Computed values

Si(111), with one H on each top Si atom, then modified (added H: 3.5 per nm²), recoil ejection of H from the surface, kick along the outward normal to the H atom, which has 1 H-Si bond to the surface and is outermost, 1.15 nm² cell at 0 K | r2SCAN molecular dynamics (remark: not checked against measurements) | estimated asymptotic outward kinetic energy of H for an initial recoil energy of 4.112 eV 0.13 eV | estimated asymptotic outward kinetic energy of H for an initial recoil energy of 5.399 eV 1.54 eV